DFT results

At the r²SCAN+rVV10 level, Y-doped polar orthorhombic ZrO₂ (Pca2₁) with Y on 6.25% of cation sites and charge-compensating vacancies on 1.56% of O sites (ε = -3% (biaxial), (111) film, Zr₃₀Y₂O₆₃ SQS supercell, uniform P reversal, spacer and polar layers trading places) (remark: this method missed its lab check; real films switch at far lower fields) shows a homogeneous-switching coercive field from the path's steepest slope, forward of 10.7 MV/cm and an intrinsic Ec from the steepest slope of the path (backward) of 7.2 MV/cm.
At the r²SCAN level, Sr-doped polar orthorhombic ZrO₂ (Pca2₁) with Sr on 3.12% of cation sites and charge-compensating vacancies on 1.56% of O sites (ε = -2% (biaxial), (111) film, Zr₃₁SrO₆₃ SQS supercell, uniform P reversal along the tetragonal-mediated path) (remark: the same calculation in r2SCAN+rVV10 missed its lab check; real films switch at far lower fields) shows a homogeneous-switching coercive field from the path's steepest slope, forward of 8.4 MV/cm and an intrinsic Ec from the steepest slope of the path (backward) of 7.6 MV/cm.
At the r²SCAN+rVV10 level, wurtzite-type AlN containing Si at 12.5% of cation sites and charge-balancing cation vacancies at 4.17% of cation sites (stress-free, one Al₄₀Si₆N₄₈ SQS, homogeneous ferroelectric reversal along the path through the layered-hexagonal nonpolar reference) (remark: this method missed its lab check; real films switch at far lower fields) shows a homogeneous-switching coercive field from the path's steepest slope, forward of 31.2 MV/cm and an intrinsic Ec from the steepest slope of the path (backward) of 30.0 MV/cm.
According to r²SCAN+rVV10, wurtzite AlN doped with B (8.33% of all cation sites), with the dopants restricted to alternating c-planes (free of stress, Al₄₄B₄N₄₈ per cell, coherent 180° polarization switching through the hexagonal layered form) (remark: this method missed its lab check; real films switch at far lower fields) has a homogeneous-switching coercive field from the path's steepest slope, forward of 33.2 MV/cm and an intrinsic Ec from the steepest slope of the path (backward) of 33.2 MV/cm.
At the PBEsol level, polar orthorhombic (Pca21) ZrO2 with Mg on 3.12% of the cation sites and compensating vacancies on 1.56% of the O sites ((111) film at +2% biaxial strain, one quasi-random Zr31MgO63 cell, uniform polarization reversal with oxygen crossing the cation planes, through Pbcm) (remark: the same calculation in r2SCAN+rVV10 missed its lab check; real films switch at far lower fields) shows a homogeneous-switching coercive field from the path's steepest slope, forward of 15.3 MV/cm and an intrinsic Ec from the steepest slope of the path (backward) of 14.4 MV/cm.
According to LDA, Ga-doped polar orthorhombic Hf₀.₅Zr₀.₅O₂ (Pca2₁) with Ga on 6.25% of cation sites and charge-compensating vacancies on 1.56% of O sites (ε = 0% (biaxial), (001) film, Hf₁₅Zr₁₅Ga₂O₆₃ SQS supercell, uniform P reversal along the tetragonal-mediated path) (remark: the same calculation in r2SCAN+rVV10 missed its lab check; real films switch at far lower fields) has a homogeneous-switching coercive field from the path's steepest slope, forward of 7.0 MV/cm and an intrinsic Ec from the steepest slope of the path (backward) of 4.1 MV/cm.
At the PBEsol level, wurtzite AlN with Mg on 25% of the cation sites and Ta on 12.5% of the cation sites ((0001) film at +3% biaxial strain, one quasi-random Al30Mg12Ta6N48 cell, uniform polarization reversal through the layered hexagonal structure) (remark: the same calculation in r2SCAN+rVV10 missed its lab check; real films switch at far lower fields) shows a homogeneous-switching coercive field from the path's steepest slope, forward of 4.1 MV/cm and an intrinsic Ec from the steepest slope of the path (backward) of 3.3 MV/cm.
At the PBEsol level, polar orthorhombic (Pca21) ZrO2 with Pb on 3.12% of the cation sites and compensating vacancies on 1.56% of the O sites (stress-free, one quasi-random Zr31PbO63 cell, uniform polarization reversal with the polar and spacer layers swapping roles) (remark: the same calculation in r2SCAN+rVV10 missed its lab check; real films switch at far lower fields) shows a homogeneous-switching coercive field from the path's steepest slope, forward of 9.2 MV/cm and an intrinsic Ec from the steepest slope of the path (backward) of 7.3 MV/cm.
At the r²SCAN level, gallium-doped wurtzite Al₀.₇₅Sc₀.₂₅N (8.33% of cation sites) (film orientation (0001), biaxial strain -2%, one Al₃₂Sc₁₂Ga₄N₄₈ SQS, switching path: uniform, via layered hexagonal) (remark: the same calculation in r2SCAN+rVV10 missed its lab check; real films switch at far lower fields) shows a homogeneous-switching coercive field from the path's steepest slope, forward of 36.9 MV/cm and an intrinsic Ec from the steepest slope of the path (backward) of 36.3 MV/cm.
According to r²SCAN+rVV10, ferroelectric orthorhombic (Pca2_1) Hf₀.₇₅Zr₀.₂₅O₂ with 3.12% uncompensated oxygen vacancies (per O site) (σ = 0, Hf₂₄Zr₈O₆₂ SQS (one configuration), homogeneous P reversal through Pbcm, O anions traversing the metal planes) (remark: this method missed its lab check; real films switch at far lower fields) has a homogeneous-switching coercive field from the path's steepest slope, forward of 15.2 MV/cm and an intrinsic Ec from the steepest slope of the path (backward) of 15.1 MV/cm.
At the r²SCAN level, Al-doped polar orthorhombic HfO₂ (Pca2₁) with Al on 6.25% of cation sites and charge-compensating vacancies on 1.56% of O sites (ε = 0% (biaxial), (111) film, Hf₃₀Al₂O₆₃ SQS supercell, uniform P reversal, spacer and polar layers trading places) (remark: the same calculation in r2SCAN+rVV10 missed its lab check; another path to the same state is lower; real films switch at far lower fields) shows a homogeneous-switching coercive field from the path's steepest slope, forward of 10.2 MV/cm and an intrinsic Ec from the steepest slope of the path (backward) of 6.8 MV/cm.
At the r²SCAN+rVV10 level, wurtzite Al0.75Sc0.25N with La on 16.7% of the cation sites ((0001) film at -2% biaxial strain, one quasi-random Al28Sc12La8N48 cell, uniform polarization reversal through the layered hexagonal structure) (remark: this method missed its lab check; real films switch at far lower fields) shows a homogeneous-switching coercive field from the path's steepest slope, forward of 36.5 MV/cm and an intrinsic Ec from the steepest slope of the path (backward) of 40.3 MV/cm.